We ran r2SCAN meta-GGA on La₂Ni₃AuAs₄ (P-4m2, No. 115) and found that its mean Bader basin volume (La) is 20.7 Å³, its mean Bader basin volume (Ni) is 13.4 Å³, its mean Bader basin volume (Au) is 20.6 Å³ and its mean Bader basin volume (As) is 19.6 Å³.

When SrHAt (P4/nmm, No. 129) is calculated with r²SCAN+rVV10, the mean Bader basin volume (Sr) is 19.7 Å³, the mean Bader basin volume (H) is 12.3 Å³ and the mean Bader basin volume (At) is 51.3 Å³.

We ran r2SCAN meta-GGA on RbLiScF₅ (C2/c, No. 15) and found that its mean Bader basin volume (Rb) is 25.5 Å³, its mean Bader basin volume (Li) is 3.3 Å³, its mean Bader basin volume (Sc) is 8.1 Å³ and its mean Bader basin volume (F) is 17.4 Å³.

We ran r2SCAN meta-GGA on Sc₄RuCu₂ (R-3m, No. 166) and found that its mean Bader basin volume (Sc) is 12.8 Å³, its mean Bader basin volume (Ru) is 25.4 Å³ and its mean Bader basin volume (Cu) is 27.0 Å³.

When indium monobromide (InBr) (I4₁/amd, No. 141) is calculated with r²SCAN+rVV10, the mean Bader basin volume (In) is 27.3 Å³ and the mean Bader basin volume (Br) is 35.1 Å³.

When Sr₄Cu₃Mn₂O₄Se₄ (C222, No. 21) is calculated with r2SCAN meta-GGA, the mean Bader basin volume (Sr) is 16.6 Å³, the mean Bader basin volume (Cu) is 14.0 Å³, the mean Bader basin volume (Mn) is 10.1 Å³, the mean Bader basin volume (O) is 13.2 Å³ and the mean Bader basin volume (Se) is 28.1 Å³.

We ran r2SCAN meta-GGA on Ca₃Hf₃WN₈ (R-3m, No. 166) and found that its mean Bader basin volume (Ca) is 11.8 Å³, its mean Bader basin volume (Hf) is 10.7 Å³, its mean Bader basin volume (W) is 9.7 Å³ and its mean Bader basin volume (N) is 15.3 Å³.

We ran r2SCAN meta-GGA on Y₂Ru₂Zn (C2/c, No. 15) and found that its mean Bader basin volume (Y) is 16.0 Å³, its mean Bader basin volume (Ru) is 24.9 Å³ and its mean Bader basin volume (Zn) is 18.2 Å³.

When Yb2O2(SO4) (C2/c) is calculated with r2SCAN meta-GGA, the mean Bader basin volume (Yb) is 12.3 Å³, the mean Bader basin volume (S) is 3.2 Å³ and the mean Bader basin volume (O) is 12.4 Å³.

When Sc2MgPd (P4/mmm) is calculated with r2SCAN meta-GGA, the mean Bader basin volume (Sc) is 13.9 Å³, the mean Bader basin volume (Mg) is 22.2 Å³ and the mean Bader basin volume (Pd) is 31.9 Å³.

We ran r²SCAN+U on CeZr₂MoO₈ (Cmmm, No. 65) and found that its mean Bader basin volume (Ce) is 15.6 Å³, its mean Bader basin volume (Zr) is 10.3 Å³, its mean Bader basin volume (Mo) is 10.6 Å³ and its mean Bader basin volume (O) is 14.0 Å³.

We ran r2SCAN meta-GGA on HfWAl6 (P4/mmm) and found that its mean Bader basin volume (Hf) is 16.7 Å³, its mean Bader basin volume (W) is 32.5 Å³ and its mean Bader basin volume (Al) is 12.9 Å³.

When MgPd₃Ga₂ (P4/mmm, No. 123) is calculated with r2SCAN meta-GGA, the mean Bader basin volume (Mg) is 5.7 Å³, the mean Bader basin volume (Pd) is 20.0 Å³ and the mean Bader basin volume (Ga) is 12.1 Å³.

When ZrCo2Ge2 (I4/mmm) is calculated with r2SCAN meta-GGA, the mean Bader basin volume (Zr) is 14.6 Å³, the mean Bader basin volume (Co) is 12.7 Å³ and the mean Bader basin volume (Ge) is 16.4 Å³.

When La2CuSn3 (Cm) is calculated with r2SCAN meta-GGA, the mean Bader basin volume (La) is 24.7 Å³, the mean Bader basin volume (Cu) is 18.9 Å³ and the mean Bader basin volume (Sn) is 30.1 Å³.

We ran r2SCAN meta-GGA on K₂ZnPH (P2₁/m, No. 11) and found that its mean Bader basin volume (K) is 23.3 Å³, its mean Bader basin volume (Zn) is 18.7 Å³, its mean Bader basin volume (P) is 40.7 Å³ and its mean Bader basin volume (H) is 15.3 Å³.